- tetragonal BBN (#139): r²SCAN formation energy -2.45 eV per atom
- cubic IrAl3 (#223): r²SCAN formation energy -0.67 eV per atom
- Mg2ZnPN (P4/mmm): HSE formation energy -0.52 eV per atom
- monoclinic KInIBr3 (#9): r2SCAN+rVV10 formation energy -1.24 eV per atom
- rock salt strontium monoxide: r2SCAN+rVV10 formation energy -3.04 eV per atom; vs lab value: formation enthalpy -592 kJ/mol (NaCl type, 298 K)
- orthorhombic Na2Ba4O (#21): r2SCAN+rVV10 formation energy -0.80 eV per atom
- triclinic ErSc3O6 (#2), non-spin-polarized: r²SCAN formation energy -3.88 eV per atom
- Sr3Ru(CN)4 (R3m): r2SCAN+rVV10 formation energy -0.60 eV per atom
- trigonal Li3IrPd2 (#164): r²SCAN formation energy -0.35 eV per atom
- tetragonal Rb2HgCl4 (#123): r2SCAN+rVV10 formation energy -1.64 eV per atom
- Li2SnTeO6 (R3): HSE formation energy -1.58 eV per atom
- hexagonal LuTh2Al6 (#191): GGA-PBE formation energy -0.40 eV per atom